IrCu3Al3 (R3m) | SevenNet-l3i5 (machine-learned potential) | modulus of rigidity (Hill average) 57.34 GPa | E_VRH 152.8 GPa | elastic tensor component C11 236.5 GPa | elastic tensor component C12 110.4 GPa | elastic tensor component C13 104.1 GPa | elastic tensor component C33 252.6 GPa
trigonal sodium magnesium bismuth iodide NaMgBiI6 (P312) | PBEsol | modulus of rigidity (Hill average) 6.22 GPa | E_VRH 16.40 GPa | elastic tensor component C11 28.65 GPa | elastic tensor component C12 13.96 GPa | elastic tensor component C13 9.14 GPa
monoclinic indium gallium antimonide In3Ga2Sb5 (C2/m) | PET-MAD-S 1.6 (machine-learned potential) | modulus of rigidity (Hill average) 23.42 GPa | E_VRH 61.25 GPa | Poisson's ratio (Hill) 0.308 | longitudinal sound speed in the polycrystalline material 3.492 km/s | isotropic aggregate VS 1.840 km/s | Debye temperature (elastic) 206.2 K
rhombohedral Ti2Al3Pt3 intermetallic (R-3m) | PET-OMat-S (machine-learned potential) | modulus of rigidity (Hill average) 74.38 GPa | E_VRH 191.8 GPa | elastic tensor component C11 276.2 GPa | elastic tensor component C12 96.61 GPa | elastic tensor component C13 95.54 GPa | elastic tensor component C33 242.1 GPa
monoclinic HgNa2SSe3Sn (Cm) | PET-OMAD-S (machine-learned potential) | modulus of rigidity (Hill average) 8.17 GPa | E_VRH 22.17 GPa | Poisson's ratio (Hill) 0.357 | longitudinal sound speed in the polycrystalline material 2.731 km/s | isotropic aggregate VS 1.287 km/s | Debye temperature (elastic) 144.3 K
cubic magnesium tin oxide Mg6SnO8 (Fm-3m) | r²SCAN | modulus of rigidity (Hill average) 102.5 GPa | E_VRH 247.8 GPa | elastic tensor component C11 243.9 GPa | elastic tensor component C12 90.82 GPa | elastic tensor component C44 124.6 GPa
tetragonal Mg4SeTe4Zn (I-4m2) | PET-OMAD-S (machine-learned potential) | modulus of rigidity (Hill average) 12.71 GPa | E_VRH 34.36 GPa | elastic tensor component C11 60.67 GPa | elastic tensor component C12 22.37 GPa | elastic tensor component C13 33.10 GPa | elastic tensor component C33 48.59 GPa
trigonal W2Ru7Ir intermetallic (P3m1) | SevenNet-0 (machine-learned potential) | modulus of rigidity (Hill average) 38.15 GPa | E_VRH 109.7 GPa | elastic tensor component C11 368.4 GPa | elastic tensor component C12 297.5 GPa | elastic tensor component C13 242.7 GPa | elastic tensor component C33 346.4 GPa
cubic strontium thallium oxide SrTlO3 (Pm-3m) | MACE-MPA-0 (machine-learned potential) | modulus of rigidity (Hill average) 35.19 GPa | E_VRH 93.76 GPa | elastic tensor component C11 168.0 GPa | elastic tensor component C12 55.77 GPa | elastic tensor component C44 25.51 GPa | Poisson's ratio (Hill) 0.332
rhombohedral Y2IrCu3 intermetallic (R-3m) | PET-OMat-S (machine-learned potential) | modulus of rigidity (Hill average) 38.17 GPa | E_VRH 102.6 GPa | elastic tensor component C11 155.8 GPa | elastic tensor component C12 94.86 GPa | elastic tensor component C13 77.87 GPa | elastic tensor component C33 177.6 GPa
AgZnTe2 (Amm2) | PET-OMAD-S (machine-learned potential) | modulus of rigidity (Hill average) 9.32 GPa | E_VRH 26.30 GPa | highest Gamma-point phonon wavenumber of the calculated cell 183.2 1/cm | relative energy vs. I-42d ordering -5.859 meV/atom | Poisson's ratio (Hill) 0.411 | longitudinal sound speed in the polycrystalline material 3.176 km/s
CsAgGeF6 (P312) | PBEsol+D3 | modulus of rigidity (Hill average) 8.81 GPa | E_VRH 24.02 GPa | elastic tensor component C11 61.31 GPa | elastic tensor component C12 46.23 GPa | elastic tensor component C13 25.36 GPa
monoclinic Sc4AgZn2Al intermetallic (C2) | PET-MAD-S 1.6 (machine-learned potential) | modulus of rigidity (Hill average) 42.84 GPa | E_VRH 107.7 GPa | highest Gamma-point phonon wavenumber of the calculated cell 293.9 1/cm | relative energy vs. R-3m ordering -0.026 meV/atom | Poisson's ratio (Hill) 0.257 | longitudinal sound speed in the polycrystalline material 5.211 km/s
PtLi7 (Fm-3m) | MACE-MPA-0 (machine-learned potential) | modulus of rigidity (Hill average) 8.70 GPa | E_VRH 23.56 GPa | elastic tensor component C11 30.09 GPa | elastic tensor component C12 25.40 GPa | elastic tensor component C44 19.19 GPa | Poisson's ratio (Hill) 0.354
SrCaS4 (C2/m) | PBEsol | modulus of rigidity (Hill average) 11.88 GPa | E_VRH 32.85 GPa | Poisson's ratio (Hill) 0.383 | longitudinal sound speed in the polycrystalline material 4.619 km/s | isotropic aggregate VS 2.011 km/s
orthorhombic Zr3Ga5 intermetallic (Pmmm) | SevenNet-l3i5 (machine-learned potential) (remark: doubtful: it relaxed to a cell whose proportions differ from the given one's by over 8%) | modulus of rigidity (Hill average) 25.60 GPa | E_VRH 70.99 GPa | Poisson's ratio (Hill) 0.387 | longitudinal sound speed in the polycrystalline material 4.441 km/s | isotropic aggregate VS 1.909 km/s | Debye temperature (elastic) 243.3 K
tetragonal silver germanide Ag8Ge (I4/mmm), on the lattice of Pd8Ge | PET-MAD-S 1.6 (machine-learned potential) | modulus of rigidity (Hill average) 57.10 GPa | E_VRH 156.2 GPa | elastic tensor component C11 301.2 GPa | elastic tensor component C12 115.2 GPa | elastic tensor component C13 176.7 GPa | elastic tensor component C33 232.6 GPa
tetragonal gold nickel antimonide Au5NiSb (P4/mmm), on the lattice of Au5NiAs | PET-OMat-S (machine-learned potential) | modulus of rigidity (Hill average) 27.79 GPa | E_VRH 78.21 GPa | elastic tensor component C11 172.1 GPa | elastic tensor component C12 110.7 GPa | elastic tensor component C13 132.2 GPa | elastic tensor component C33 182.0 GPa
tetragonal lithium strontium gold oxide LiSr2AuO4 (P4/mmm) | vdW-DF-C09 | modulus of rigidity (Hill average) 56.23 GPa | E_VRH 141.9 GPa | elastic tensor component C11 245.4 GPa | elastic tensor component C12 54.06 GPa | elastic tensor component C13 34.95 GPa
Cu2SiTe3 (Imm2) | MACE-MPA-0 (machine-learned potential) | modulus of rigidity (Hill average) 19.87 GPa | E_VRH 52.49 GPa | Poisson's ratio (Hill) 0.321 | longitudinal sound speed in the polycrystalline material 3.681 km/s | isotropic aggregate VS 1.891 km/s | Debye temperature (elastic) 210.7 K
orthorhombic Ca4SeTe3 (Cmmm) | LDA | modulus of rigidity (Hill average) 29.65 GPa | E_VRH 73.79 GPa | Poisson's ratio (Hill) 0.244 | longitudinal sound speed in the polycrystalline material 4.402 km/s | isotropic aggregate VS 2.560 km/s
rhombohedral BaCaNbO6Sc (R3) | SevenNet-0 (machine-learned potential) | modulus of rigidity (Hill average) 68.70 GPa | E_VRH 175.7 GPa | elastic tensor component C11 253.0 GPa | elastic tensor component C12 98.94 GPa | elastic tensor component C13 79.46 GPa | elastic tensor component C33 187.8 GPa
orthorhombic lead bismuth indium sulfide Pb2BiInS5 (Cmc21) | PET-OMat-S (machine-learned potential) (remark: doubtful: it relaxed to a cell whose proportions differ from the given one's by over 8%) | modulus of rigidity (Hill average) 10.18 GPa | E_VRH 26.46 GPa | Poisson's ratio (Hill) 0.300 | longitudinal sound speed in the polycrystalline material 2.384 km/s | isotropic aggregate VS 1.274 km/s | Debye temperature (elastic) 142.2 K
cubic calcium carbide Ca2C (Fm-3m) | optB86b-vdW | modulus of rigidity (Hill average) 31.11 GPa | E_VRH 79.10 GPa | elastic tensor component C11 150.2 GPa | elastic tensor component C12 11.36 GPa | elastic tensor component C44 16.95 GPa